Computed values

bare Ge(111), with adatoms and rest atoms (2×2), etch step CH3Cl(g) → CH3 (on 1 Ge) + Cl (on 1 Ge) (CH3Cl breaking its C-Cl bond), 1.66 nm² cell by r2SCAN+rVV10 => zero-point correction to the activation barrier (from the adsorbed state) -0.03 eV, zero-point correction to the transition-state energy (relative to the separated reactants) -0.02 eV, zero-point correction to the adsorption energy before reaction 0.02 eV, zero-point correction to the reaction energy (from the separated reactants to the product) -0.02 eV
amorphous Si3N4 with 4.3 NH2 and 4.3 NH per nm², etch step (*N)Si(OH)3 + H2O(g) → *NH + Si(OH)4(g) (H2O breaking the last Si-N back bond; once the site has reacted with 2 H2O), at the Si that starts bonded to O at 1.63, O at 1.64, O at 1.64 and N at 1.71 Å, whose 1.71 Å bond breaks, 1.16 nm² cell by r2SCAN+rVV10 (remark: one patch of a glass that a learned potential made; one site of one small amorphous model; the surface is metastable, as it has a lower form) => zero-point correction to the activation barrier (from the adsorbed state) -0.09 eV, zero-point correction to the transition-state energy (relative to the separated reactants) 0.02 eV, zero-point correction to the adsorption energy before reaction 0.11 eV
α-cristobalite SiO2(101) with 4.9 single silanols per nm², reaction O-GeCl3* + Sb(SiMe3)3 → O-GeCl2(Sb(SiMe3)2)* + SiMe3Cl (ligand swap with a co-reactant; following O-H* + GeCl4 → O-GeCl3* + HCl; the grafted Ge is bonded to one O of the surface), 1.63 nm² cell by r2SCAN+rVV10 => zero-point correction to the activation barrier (from the adsorbed state) -0.01 eV, zero-point correction to the transition-state energy (relative to the separated reactants) -0.01 eV, zero-point correction to the reaction energy (from the separated reactants to the separated products) 0.00 eV